With DD-r2SCAN, we obtain for interstitial O in HfO2 in Pca21 (net spin 0 μB at charge +2 and 1 μB at charge +1, in a metastable form at charge +1) (remark: one charge is never the lowest (negative U)) a configuration-coordinate difference ΔQ between the q = +2 and q = +1 equilibrium geometries of 3.88 amu^½ Å and a ΔR_max between charge states +2 and +1 of 0.35 angstrom.
Calculations on the Zn-Cd pair (Zn(Ga)–Cd(Ga)) in alpha-GaN (total spin moment of 2 μB in the 0 charge state and 1 μB in the -1 charge state) with hybrid DFT (HSE06) yield a configuration-coordinate difference ΔQ between the q = 0 and q = -1 equilibrium geometries of 1.34 amu^½ Å and a ΔR_max between charge states 0 and -1 of 0.08 angstrom.
Calculations on the C-Au pair (Cᵢ–Au(Si)) in c-Si (total spin moment of 2 μB in the +1 charge state and 1 μB in the 0 charge state) with hybrid DFT (HSE06) (remark: the same atoms are lower as another defect; the spin is unsure) yield a configuration-coordinate difference ΔQ between the q = +1 and q = 0 equilibrium geometries of 1.48 amu^½ Å and a ΔR_max between charge states +1 and 0 of 0.09 angstrom.